Simulation summary

[r2SCAN+U+rVV10] NaTl₂TiI₆ (space group P1, No. 1): volume = 38.2 Å³ per atom
[DFT (r2SCAN)] TiNb₃Mo (space group Cm, No. 8): volume = 17.2 Å³ per atom
[DFT (r2SCAN)] Cr5Ge3B (space group P63/mcm): volume = 12.2 Å³ per atom
[DFT (r2SCAN)] HfNb₆Mo₂ (space group C2/m, No. 12): volume = 17.8 Å³ per atom
[DFT (r2SCAN)] Pu2RhCu3 (space group R-3m): volume = 16.7 Å³ per atom
[DFT (r2SCAN)] Ca₃Ga₁₁ (space group Immm, No. 71): volume = 19.6 Å³ per atom
[DFT (r2SCAN)] SmPt₃B (space group P4mm, No. 99): volume = 16.1 Å³ per atom
[DFT (r2SCAN)] Y₂RhAu (space group P4/mmm, No. 123): volume = 21.5 Å³ per atom
[DFT (r2SCAN)] NaCuH₃ (space group P1̄, No. 2): volume = 13.3 Å³ per atom
[r2SCAN+rVV10] C₁₄H₁₃N₃O₃ (space group Cc, No. 9): volume = 9.0 Å³ per atom
[DFT (r2SCAN)] CaRu₂C₂ (space group Fddd, No. 70): volume = 13.4 Å³ per atom
[DFT (r2SCAN)] Nb₂Ni₅Te₆ (space group P1̄, No. 2): volume = 22.2 Å³ per atom
[DFT (r2SCAN)] Li₃NpTi₂S₆ (space group P1̄, No. 2): volume = 18.0 Å³ per atom
[DFT (r2SCAN)] ThRe₄P₂ (space group Cmmm, No. 65): volume = 16.2 Å³ per atom
[DFT (r2SCAN)] Ca₂Cu₃AuAs₄ (space group P4̄m2, No. 115): volume = 18.4 Å³ per atom
[DFT (r2SCAN)] Sc₂FeGeSi (space group C2/m, No. 12): volume = 17.1 Å³ per atom